HSE06 predicts that the Si-H pair (Si_{Al}–Hᵢ) in α-alumina (spin state with total moment 0 μB for defect charge +2 and 1 μB for defect charge +1) (remark: it has rearranged away from the named sites; one charge is never the lowest (negative U); the pair isn't bound at some charges; other motions may carry the capture; one vibration describes it poorly; from an extrapolated curve; such barriers missed their lab check, and real ones can be far lower) has a Marcus barrier height for hole trapping at the defect with charge +1 of 0.13 eV.
r²SCAN+rVV10//rev-vdW-DF2 gives the reaction Al(CH3CH(CH2)CH3)2Cl* → Al(CH3CH(CH2)CH3)Cl* + CH3CH(CH2)CH3* on Al-terminated D023-ZrAl3(110) (remark: this method puts whole depositions too far uphill) a ΔE_rxn (species adsorbed separately) of -0.15 eV.
r²SCAN+rVV10//rev-vdW-DF2 gives TiCpCl3 adsorbed on Si/Ti-terminated C54-TiSi2(131) (axes a < b < c) (remark: the same calculation in rev-vdW-DF2 missed its lab check; some starts fell apart, so it may be short-lived) an adsorption energy, with more negative values meaning stronger binding of -2.91 eV and a formation energy taking Ti(s), CH₄(g), HCl(g) and H₂(g) as the reference states of -1.34 eV.
HISS gives N_O defect near the interface between amorphous SiO₂ and the amorphous InGaZnO₄ beneath it (0.3 Å from interface 1 in a-SiO₂, coordinated by 1 In, 1 Si and 1 Zn) (remark: one site in one model; a metastable level in HSE06; includes a wider rearrangement of the stack; the same calculation in HSE06 missed its lab check) a defect level (+1/0) above EV of a-InGaZnO₄ of 2.52 eV.
PBEsol on HSE06 geometries gives the Ge-Zr pair (Ge_{Al}–Zr_{Al}) in wurtzite aluminum nitride (#186) (charge -1, spin 1/2, about Cs symmetry, nucleus: N with 3 Al at 1.86 to 1.90 Å and 1 Ge at 2.00 Å, 2.95 Å from the atom with the most spin) a ¹⁴N isotropic hyperfine coupling constant of 0.25 MHz, a ¹⁴N anisotropic hyperfine constant b (A∥ = a + 2b) of 0.95 MHz, an e²Qq/h (¹⁴N) of 0.83 MHz and a net spin within the atom's Voronoi cell of 0.027 electrons.
LAK + Landauer transport predicts that H at the (310)[001] Σ5 STGB of bcc W (interstitial, 3.15 solute atoms/nm²) (remark: the same calculation in r2SCAN missed its lab check on pure metals' clean boundaries; may not be converged) has an increase in resistance-area product over the clean boundary of -0.060 fΩ m², a specific resistance (resistance × area) of 1.22 fΩ m², a mean probability of electron backscattering at the interface of 48.3 % and a specific Landauer conductance (per unit area) of 0.3959 ×10¹⁵ S/m².
HSE06 predicts that the Ca-Hf pair (Ca_{La}–Hf_{Al}) in rhombohedral perovskite lanthanum aluminate (lowest-energy configuration for each charge state) (remark: rough, as the host's stress is far from linear; not checked against measurements) has a relaxation volume at charge +1, Fermi level at the top of the valence band of 14.0 Å^3 and a V_rel (q = +1, EF = CBM) of 12.5 Å^3.
r²SCAN + T-matrix and Boltzmann transport gives a Cl dopant on an O site in corundum-type gallium oxide ([defect] = 1×10²⁰ cm⁻³, q = +1, ignoring scattering from mobile carriers) (remark: this method missed its lab check on dopants that give free carriers) a mean inverse phonon lifetime at 1.5 THz from the defect mass difference alone of 0.017 ns⁻¹, a mean inverse phonon lifetime at 2 THz from the defect mass difference alone of 0.055 ns⁻¹, a mean inverse phonon lifetime at 3 THz from the defect mass difference alone of 0.28 ns⁻¹, a mean inverse phonon lifetime at 4 THz from the defect mass difference alone of 0.74 ns⁻¹, a mean inverse phonon lifetime at 6 THz from the defect mass difference alone of 0.96 ns⁻¹ and a mean inverse phonon lifetime at 8 THz from the defect mass difference alone of 10 ns⁻¹.
r²SCAN+rVV10 gives the etch step *NH + HBr(g) → Br (on 3 Mo) + *NH-H (HBr splitting its H-Br bond; once the site has reacted with 1 HBr) on β-Mo₂N (001), clean surface (1.44 nm² surface cell) (remark: r2SCAN+rVV10's magnetism here may be an artefact; the saddle covers only a later part of the step; the surface is metastable, as it has a lower form) a net Bader charge on the reacting N atom at the saddle point of -1.24 e, a net Bader charge on the reacting Mo atom at the saddle point of 0.91 e, a net Bader charge on the reacting Br atom at the saddle point of -0.58 e and a net Bader charge on the reacting H atom at the saddle point of -0.07 e.
harmonic transition-state theory on rev-vdW-DF2 predicts that SiHI₃* dissociation into SiHI₂* + I* on ScSi(010) (Sc/Si termination, c < a < b setting) (remark: this method missed its lab check on barriers; it probably has a faster way to split; no saddle, as the path falls straight to the products; a reactant or product has no intact minimum) has a log10 of the reverse rate coefficient in s⁻¹ per surface site at 300 °C, for unit coverages of the reacting species of 8.9.
r²SCAN+rVV10 predicts that the band of the N-H stretch of NH bonded to three Mo (one mode per cell) at the reacting site after the step NH2* → NH* + H* (earlier: NH2 is adsorbed alone) on bare Mo(110) (1.1 nm² cell) (remark: not checked against measurements; the product may have lower forms) has an absolute IR intensity A per cell (E-field perpendicular to the surface) of 20 km/mol.
DD-PBE0 on HSE06 geometries predicts that a Ni dopant on a Ti site in tetragonal strontium titanate (charge -1, spin 1/2, about C1 symmetry, nucleus: Ni with 6 O at 1.90 to 2.06 Å, part of the defect and with the most spin) (remark: some of the distortion may be the host's own) has a net spin within the atom's Voronoi cell of 0.890 electrons.
HSE06 on r²SCAN geometries gives the O atom (of those within 4 Å) whose 1s level changes most at interstitial H (charge -1) in amorphous InGaZnO_x (In/Ga/Zn molar ratio 4/2/3) (remark: such values missed their lab check; a learned potential made the glass; some sites include a lasting rearrangement of the glass; most sites probably have a lower form) a ¹⁷O C_Q magnitude (mean of 24 sites) of 3.61 MHz, a smallest absolute ¹⁷O NQCC (C_Q) of 24 oxygen sites of 1.36 MHz, a 24-site maximum of the magnitude of C_Q = eQV_zz/h for O-17 of 5.91 MHz and a site-to-site variation in the absolute ¹⁷O quadrupole coupling constant C_Q (1σ, 24 sites) of 1.36 MHz.
r2SCAN gives Ta migration by the vacancy mechanism in IrAl (Pm-3m) (on Al's site, paired with a vacancy of Al) a Bader charge on Ta in the most stable configuration of 1.70 e, a m_Ta, lowest-energy state of 0 Bohr magnetons, a defect relaxation volume in the ground state of 0.5 Å^3, a d_min(Ta-Ir) in the lowest-energy configuration of 2.59 Å and a d_min(Ta-Al) in the lowest-energy configuration of 3.02 Å.
r²SCAN ΔSCF on r²SCAN+rVV10 geometries gives an I atom (in a molecule with no bond to the surface; bonded to Hf; one of 4 alike) of intact adsorbed HfI4 on H-covered Ru(0001) (θ = 1 ML, fcc sites) (adsorbed at a surface density of 0.99 × 10¹⁴ per cm²) (remark: its lab check passed, but had no case like this; a charge-transfer final state, so the main line may lie higher) a BE(I 3d5/2) relative to the Fermi edge with single-line experimental calibration of 620.11 eV.
HSE06 gives the H-H pair (Hᵢ–Hᵢ) in alpha-quartz germanium dioxide (#152) (charge +1, spin 1/2, about C1 symmetry, nucleus: O with 2 Ge at 1.73 to 1.74 Å, 1.74 Å from the atom with the most spin) (remark: this charge is never the stable one) an isotropic hyperfine interaction with the oxygen-17 nucleus of -114 MHz, an A_dip(¹⁷O) (A∥ = A_iso + 2A_dip) of -7.55 MHz, a CQ(¹⁷O) of -8.38 MHz, an EFG asymmetry parameter η of 0.33, a net spin within the atom's Voronoi cell of 0.051 electrons and a net s-electron spin within the atom's projector augmented-wave sphere of 0.012 electrons.
r²SCAN+rVV10 with HSE06 band edges gives a P dopant on an Al site in Al₂SbAs (#115) (ordered alloy) (remark: spin-orbit coupling matters here, and is left out) a trap level Et − Ev (2+/1+) of 0.31 eV, a trap depth Ec − Et (2+/1+) of 1.02 eV, a trap level Et − Ev (1+/0) of 0.71 eV and a trap depth Ec − Et (1+/0) of 0.62 eV.
HSE06 gives a substitutional Pt atom in C (carbon) (#227) (spin state with total moment 0 μB for defect charge +2 and 1 μB for defect charge +1) a generalized coordinate change ΔQ, charge states +2/+1 of 1.62 amu^½ Å and a maximum displacement of any atom between the q = +2 and q = +1 geometries of 0.11 Å.
RPBE gives Al substituting for Mo at the coincidence interface of tetragonal MoSi₂(110) with Si-terminated 3C-SiC(111) (areal solute density 1/0.71 nm⁻², commensurate 4:9 surface cells, θ = 0.1°, ε(SiC) = -2%, -2.3%) (remark: not checked against measurements; an idealized interface, with no sites tried inside the SiC) an E_seg,min (from a substitutional site in bulk MoSi₂, negative if bound) of -2.13 eV.
HSE06 gives oxygen interstitial close to the amorphous HfO₂/amorphous In₃GaZn₂O₈ interface (amorphous In₃GaZn₂O₈ layer, 5.4 Å away from interface 2, bonded to 2 oxygen when the charge is +2, and to 2 indium and 1 zinc when it is -2) (remark: one site in one model; its depth differs with its charge) a M_tot (spin) for charge state +1 of 1 Bohr magnetons, a shortest bond length of the O atom, to O, charge state +1 of 1.326 Å, an IAO-based partial atomic charge on O at total charge +1 of -0.15 e and a maximum on-site spin moment from Hirshfeld partitioning, on O, charge state +1 of 0.64 Bohr magnetons.
rev-vdW-DF2 predicts that Zr at the coincidence interface of Mo(110) with two sheets of graphene (one solute atom per 1.12 nm², matched at 16:22 surface cells, rotated by 6.2°, graphene strained by -0.1% and -2.6%) (remark: the same calculation in r2SCAN missed its lab check; an idealized interface, with no sites tried inside the graphene) has a Rice–Wang ΔW_sep per solute atom (solute on the graphene fracture surface, < 0 if embrittling) of 6.08 eV.
HSE06 predicts that H_i in the interfacial region of Al₂O₃ on Ge(001) (depth 3.9 Å in Ge at interface 1 (top (001) Ge face against Al₂O₃), bonded to 2 Ge in charge state +1 and to 1 Ge in charge state -1) (remark: one site in one model) has a M_tot (spin) for charge state 0 of 1 Bohr magnetons, a d(H–Ge), shortest bond of the H atom, q = 0 of 1.669 Å, an IAO-based partial atomic charge on H at total charge 0 of -0.07 e and a maximum on-site spin moment from Hirshfeld partitioning, on Ge, charge state 0 of 0.23 Bohr magnetons.
detailed balance with unit sticking on rev-vdW-DF2 gives NO adsorbed on Al/Cu-terminated η2-CuAl(001) (axes b < c < a) (remark: this method missed its lab check on binding energies) a log10 of the desorption rate constant in s⁻¹ at 200 °C of -10.8, a log10 of the desorption rate constant in s⁻¹ at 300 °C of -5.9 and a log10 of the desorption rate constant in s⁻¹ at 400 °C of -2.6.
PBEsol gives sigma-5 (210)[001] symmetric tilt grain boundary in fcc Cu with Fe impurity (one segregated atom for every 0.86 nm² of boundary) (remark: only its sign in r2SCAN was checked against measurements) a Δ(2γ_int) per solute atom in the Rice-Wang model, solute at its most stable site on either fracture surface (negative = embrittling) of -0.17 eV.
transition-state theory on HSE06-D3(BJ)//r²SCAN+rVV10 with a CCSD(T) cluster correction predicts that the etch step (*O)SiF3 + HF(g) + H2O(g) → *OH + H2O(g) + SiF4(g) (HF breaking the last Si-O back bond, with H2O as the proton's relay; once the site has reacted with 2 HF) on amorphous SiO₂ surface bearing 1.4 free OH groups per square nanometer (scission of the 1.59 Å bond at the Si with starting bonds Si-F 1.56, 1.57, 1.58 Å and Si-O 1.59 Å, in-plane cell area 1.45 nm²) (remark: r2SCAN+rVV10 missed its lab check on barriers; one patch of a glass that a learned potential made; one site of one small amorphous model; the products lie above the transition state; the surface is metastable, as it has a lower form) has a base-10 logarithm of the first-order rate constant in s⁻¹ for reaction of the adsorbed reactant at 25 °C of 1.9, a base-10 logarithm of the first-order rate constant in s⁻¹ for reaction of the adsorbed reactant at 250 °C of 5.8 and a base-10 logarithm of the first-order rate constant in s⁻¹ for reaction of the adsorbed reactant at 600 °C of 7.8.
rev-vdW-DF2 gives the reaction RuO2* → RuO* + O* on Al/Ru-terminated RuAl(110) (remark: this method puts whole depositions too far uphill) a ΔE_rxn (species adsorbed separately) of -0.22 eV.
rev-vdW-DF2 gives RhCp(CO)2 adsorbed on Rh(211) precovered with 11.2 H per nm² (surface cell area 1.78 nm²) (remark: an adsorbate's ring lies on the surface, and has nearly left its metal) a shortest Rh_ads–Rh_surf distance of 2.66 Å, a shortest adsorbate-to-substrate C–Rh bond distance of 2.00 Å, a d_max(Rh-C) within the adsorbate of 2.43 Å, a d_Rh–H of the adsorbed species of 1.92 Å, a d_C–H of the adsorbed species of 1.15 Å and a max. C-C bond length (adsorbate) of 1.49 Å.
ωB97X-D3(BJ) predicts that gaseous RhH(EtCp)(GeH3) (remark: a species has a lower isomer) has a total dipole moment of 3.58 D.
PBEsol on HSE06 geometries gives the Mn-Sn pair (Mn_{Ga}–Sn_{Ga}) in α-gallium nitride (charge +1, spin 2, about C1 symmetry, nucleus: Ga with 4 N at 1.94 to 1.95 Å, 3.12 Å from the atom with the most spin, mean of 2 alike) a ⁶⁹Ga quadrupole coupling constant of 3.78 MHz and a net spin within the atom's Voronoi cell of 0.015 electrons.
r2SCAN predicts that a Zn atom (bonded to 4 O; 2.40 Å from the defect) at interstitial H (charge -1; as H on metal; nearest metals Zn at 1.6 Å, Ga at 1.8 Å, Zn at 2.4 Å, Ga at 3.0 Å and Zn at 3.1 Å) in amorphous GaZnO_x (Ga/Zn = 1/1) (remark: such values missed their lab check; a learned potential made the glass; usually not the lowest form at this charge) has a zinc-67 quadrupolar coupling C_Q of 32.2 MHz and an EFG asymmetry parameter η of 0.49.
r²SCAN+rVV10 gives the band of the symmetric N-H stretch of hydrogen-bonded NH2 bonded to Si (one mode per cell) at the reacting site after the step N-H* + SiMe3(NMe2) → N-SiMe3* + HNMe2 on amorphous Si₃N₄ with surface NH₂ (4.3 nm⁻²) and NH (4.3 nm⁻²) (cell area 1.2 nm²) (remark: not checked against measurements; one small patch, and a learned potential made the glass; the product may have lower forms) an absolute IR intensity A per cell (E-field perpendicular to the surface) of 1.0 km/mol.
transition-state theory with Eckart tunneling on r²SCAN-D4//ωB97X-D3(BJ) gives the gas-phase ligand exchange Sn(CH3)3Cl + Al(CH3)3 → Sn(CH3)4 + Al(CH3)2Cl (remark: not checked against measurements) a log10 rate constant (cm3 molecule-1 s-1, 100 °C, high-P limit) of -17.0, a log10 rate constant (cm3 molecule-1 s-1, 200 °C, high-P limit) of -16.6, a log10 rate constant (cm3 molecule-1 s-1, 300 °C, high-P limit) of -16.3 and a log10 rate constant (cm3 molecule-1 s-1, 400 °C, high-P limit) of -16.1.